{"formula": "Al₃Ni₂Ru₄Ti₃", "sg": "P3̄m1", "xc": "DFT (r2SCAN)", "spin polarization P close to the Fermi level [%]": 18.78, "maximum local spin moment [Bohr magnetons]": 0.412}
{"formula": "Pt₇Cr", "sg": "Fm3̄m", "xc": "vdW-DF2", "remark": "doubtful", "spin polarization P close to the Fermi level [%]": 32.24}
{"formula": "RhMnAsO", "sg": "Pmmn", "case": "parallel spin configuration", "xc": "WC", "remark": "doubtful", "spin polarization P close to the Fermi level [%]": -13.52}
{"formula": "VZr₃S₃Se₅", "sg": "P3m1", "xc": "GAM", "spin polarization P close to the Fermi level [%]": 20.26, "maximum local spin moment [Bohr magnetons]": 1.685}